clean (111) surface of rhodium, F atom (bonded to Mo, and to Rh of the surface; one of 4 alike) of intact adsorbed MoF6, coverage 1.01 per nm² by r2SCAN ΔSCF on r2SCAN+rVV10 geometries (remark: its lab check passed, but had no case like this) → core-level F 1s binding energy (from the Fermi level, calibrated to one measured line) 683.08 eV
bare Si(100), with buckled dimers (p(2×2)), F atom (bonded to Si, and to Si of the surface) of intact adsorbed SiMe3F, coverage 0.85 per nm² by HSE06 ΔSCF on r2SCAN+rVV10 geometries (remark: its lab check passed, but had no case like this; at best metastable, as a reacted form is lower) → core-level F 1s binding energy (from the vacuum level of the adsorbate-free surface, calibrated to one measured line) 692.39 eV
amorphous SiO2 surface with Si-CH3 species at an areal density of 4.1 nm⁻², F atom (in BF2; bonded to B; one of 2 alike) of reacted BF3 (split into CH3BF2 (with CH3 from the slab, with no bond to the surface) and F (on Si)), coverage 0.69 per nm² by PBEsol ΔSCF on r2SCAN+rVV10 geometries (remark: its lab check passed, but had no case like this; one small patch, and a learned potential made the glass; other products may be lower) → core-level F 1s binding energy (from the vacuum level of the adsorbate-free surface, calibrated to one measured line) 691.81 eV
amorphous Al2O3 with 7.2 F per nm², F atom (in F3Si; bonded to Si, and to Al of the surface) of reacted SiF4 (split into F3Si (on Al, F and O) and F (on Al)), coverage 0.90 per nm² by r2SCAN ΔSCF on r2SCAN+rVV10 geometries (remark: its lab check passed, but had no case like this; one small patch, and a learned potential made the glass; the surface is metastable, as it has a lower form; other products may be lower) → core-level F 1s binding energy (from the vacuum level of the adsorbate-free surface, calibrated to one measured line) 693.54 eV
bare C54-TiSi2(001), F atom (bonded to Mo) of intact adsorbed MoF6, coverage 0.64 per nm² by RPBE ΔSCF on r2SCAN+rVV10 geometries (remark: its lab check passed, but had no case like this; the thin slab distorts; the surface is metastable, as it has a lower form; partly dissociated, with a bond stretched by over 18%; at best metastable, as a reacted form is lower; a bond of the surface opens) → core-level F 1s binding energy (from the Fermi level, calibrated to one measured line) 683.57 eV
a-Al2O3/(-201) β-Ga2O3 heterostructure, added F atom (bonded to 2 Al at 1.83 to 1.85 Å with an angle of 131°; 0.9 Å into the amorphous Al2O3 from the interface) at an O vacancy with added F (charge +1; 0.9 Å into the amorphous Al2O3 from the interface) in a stack by HSE06 ΔSCF (remark: atoms' shifts narrowly missed their lab check; one small model of the interface; the glass has partly ordered) → core-level F 1s binding energy (from the valence band maximum of β-Ga2O3, calibrated to one measured line) 684.83 eV
amorphous Si3N4 with 4.3 NH2 and 4.3 NH per nm², F atom (in C2F3O2; bonded to C; one of 3 alike) of reacted CF3COOH (split into C2F3O2 (on Si) and H (on N)), coverage 0.86 per nm² by HSE06 ΔSCF on r2SCAN+rVV10 geometries (remark: its lab check passed, but had no case like this; one small patch, and a learned potential made the glass; the surface is metastable, as it has a lower form; other products may be lower) → core-level F 1s binding energy (from the vacuum level of the adsorbate-free surface, calibrated to one measured line) 692.94 eV
amorphous HfO2 with 6.7 OH per nm², F atom (in C2F3O2; bonded to C; one of 3 alike) of reacted CF3COOH (split into C2F3O2 (on Hf) and H (on O)), coverage 0.84 per nm² by PBEsol ΔSCF on r2SCAN+rVV10 geometries (remark: its lab check passed, but had no case like this; one small patch, and a learned potential made the glass; other products may be lower) → core-level F 1s binding energy (from the vacuum level of the adsorbate-free surface, calibrated to one measured line) 693.08 eV
a-HfO2 on a-InGaZnO4, added F atom (bonded to 1 Ga at 1.88 Å and 1 In at 2.27 Å with an angle of 128°; 2.6 Å into the amorphous InGaZnO4 from the interface) at an O vacancy with added F (charge +1; 2.6 Å into the amorphous InGaZnO4 from the interface) in a stack by PBEsol ΔSCF on HSE06 geometries (remark: atoms' shifts narrowly missed their lab check; one small model of the interface; includes a wider rearrangement of the stack) → core-level F 1s binding energy (from the valence band maximum of amorphous InGaZnO4, calibrated to one measured line) 683.98 eV
clean (111) surface of copper, F atom (bonded to Hf; one of 2 alike) of intact adsorbed HfF4, coverage 1.14 per nm² by RPBE ΔSCF on r2SCAN+rVV10 geometries (remark: its lab check passed, but had no case like this) → core-level F 1s binding energy (from the Fermi level, calibrated to one measured line) 684.73 eV
Ir(111), with a quarter layer of O in fcc hollows (2×2), F atom (bonded to Ir of the surface) of reacted CF2 (split into CF (on Ir and O) and F (on Ir)), coverage 0.98 per nm² by RPBE ΔSCF on r2SCAN+rVV10 geometries (remark: its lab check passed, but had no case like this; other products may be lower) → core-level F 1s binding energy (from the Fermi level, calibrated to one measured line) 682.01 eV
clean NiSi(010) surface (indexed in Pnma with b as the shortest axis), F atom (bonded to C; one of 2 alike) of intact adsorbed CF2, coverage 0.89 per nm² by r2SCAN ΔSCF on r2SCAN+rVV10 geometries (remark: its lab check passed, but had no case like this; the thin slab distorts; the surface is metastable, as it has a lower form; at best metastable, as a reacted form is lower; a bond of the surface opens) → core-level F 1s binding energy (from the Fermi level, calibrated to one measured line) 685.95 eV
a-Al2O3 on a-InGaZnO4, added F atom (bonded to 1 Ga at 1.91 Å and 1 Zn at 2.09 Å with an angle of 115°; 2.3 Å into the amorphous InGaZnO4 from the interface) at an O vacancy with added F (charge +1; 2.3 Å into the amorphous InGaZnO4 from the interface) in a stack by PBEsol ΔSCF on HSE06 geometries (remark: atoms' shifts narrowly missed their lab check; one small model of the interface) → core-level F 1s binding energy (from the valence band maximum of amorphous InGaZnO4, calibrated to one measured line) 683.88 eV
H-covered Ru(0001) (θ = 1 ML, fcc sites), F atom (in CHF; bonded to C) of reacted CF (turned into CHF (with H from the slab, on Ru)), coverage 0.99 per nm² by RPBE ΔSCF on r2SCAN+rVV10 geometries (remark: its lab check passed, but had no case like this; other products may be lower) → core-level F 1s binding energy (from the Fermi level, calibrated to one measured line) 684.98 eV
clean monoclinic ZrO2(-111) surface, F atom (bonded to 2 Zr of the surface) of reacted NF3 (split into NO (with O from the slab, with no bond to the surface) and 3 × F (on Zr)), coverage 0.75 per nm² by HSE06 ΔSCF on r2SCAN+rVV10 geometries (remark: its lab check passed, but had no case like this; other products may be lower) → core-level F 1s binding energy (from the vacuum level of the adsorbate-free surface, calibrated to one measured line) 690.11 eV
H-terminated Si0.5Ge0.5(100)-(2×1) (one H per dimer atom), F atom (in F4S, which has no bond to the surface; bonded to S; F-S 1.56 Å; one of 2 alike) of reacted SF6 (split into F4S (with no bond to the surface) and 2 × F (on Si)), coverage 0.82 per nm² by PBEsol ΔSCF on r2SCAN+rVV10 geometries (remark: its lab check passed, but had no case like this; one random arrangement of the alloy; other products may be lower; less sure, as electrons probably drifted into a level that the hole pulls down; a charge-transfer final state, so the main line may lie higher) → core-level F 1s binding energy (from the vacuum level of the adsorbate-free surface, calibrated to one measured line) 692.52 eV
O-covered Mo(110) (0.50 ML, threefold sites, 2×1), F atom (bonded to W; one of 4 alike) of intact adsorbed WF6, coverage 0.89 per nm² by r2SCAN ΔSCF on r2SCAN+rVV10 geometries (remark: its lab check passed, but had no case like this) → core-level F 1s binding energy (from the Fermi level, calibrated to one measured line) 684.32 eV
bare TiN(100), F atom (bonded to B, and to Ti of the surface; one of 2 alike) of intact adsorbed BF3, coverage 0.86 per nm² by r2SCAN ΔSCF on r2SCAN+rVV10 geometries (remark: its lab check passed, but had no case like this) → core-level F 1s binding energy (from the Fermi level, calibrated to one measured line) 687.01 eV